First-principles data

According to LAK on r²SCAN geometries, an O atom (bonded to 1 In and 2 Ga; 3.88 Å from the defect) at interstitial H (charge -1; as a hydroxyl; nearest metals Ga at 2.5 Å, In at 2.6 Å, Ga at 2.7 Å, Ga at 3.0 Å and Ga at 3.1 Å) in amorphous In-Ga oxide (In:Ga = 1:5) (remark: such values missed their lab check; a learned potential made the glass; metals trap two of the electrons, and in HSE06 such forms are almost never as stable as charge +1) has a C_Q (e²qQ/h) of ¹⁷O of 5.91 MHz. According to harmonic transition-state theory on RPBE//rev-vdW-DF2, O-O bond scission in adsorbed O2 to give 2 O* on Ru(10-15) (remark: it probably has a faster way to split) has a log10(k1/s⁻¹), forward step, T = 200 °C of 13.0, a log10(k1/s⁻¹), forward step, T = 300 °C of 13.1, a log10(k1/s⁻¹), forward step, T = 400 °C of 13.1, a log10 of the reverse rate coefficient in s⁻¹ per surface site at 300 °C, for unit coverages of the reacting species of -16.4 and a log10 of the reactive sticking coefficient at 300 °C of 0.0. According to ωB97M-V/SMD//B3LYP-D4, the aqueous oxidation of the Si-Si bond of SiH2(OH)-SiH2OH (a cluster model of silicon) by H2O2 (3 further explicit waters, etchant at 1 mol/L, multistep oxidation) (remark: this method missed its lab check) has an electronic energy of the post-reaction complex with respect to the separated reactants of -629.1 kJ mol⁻¹. According to r²SCAN+rVV10, the reaction Al(OCH3)3* → Al vacancy + Al(OCH3)3(g) at a top Al atom (originally bonded to 4 F and 2 O) on glassy AlOF (restructured surface, 1.39 nm² supercell) (remark: not checked against measurements; one site of one small amorphous model) has an E_des(etch product) of 6.55 eV.